Calculated properties

Ti3Ru [Fm-3m], (110) surface, 11.0 Å film by DFT-r2SCAN → surface energy 2.1 J/m2
Ru2FeAl [R-3m], manganese on the ruthenium site, on 1 of 16 sublattice sites by DFT-PBEsol → density of states within about 0.4 eV of the Fermi level 0.729 states/eV per atom, spin polarisation near the Fermi level -1.84 %, net spin moment of the cell 0.829 μB, largest spin moment on one atom 2.757 μB
BaCoGe [P4/nmm] by DFT-HSE06 → density of states within about 0.2 eV of the Fermi level 0.410 states/eV per atom, spin polarisation near the Fermi level -42.36 %, largest spin moment on one atom 0.050 μB
AgCd2GaSe4 [Cm], (010) facet, 8.4 Å slab by HSE03 → calculated band gap 1.9 eV; vs experimental value: bulk AgCd2GaSe4 (phase not stated): band gap = 1.74 eV (77 K, approximate value)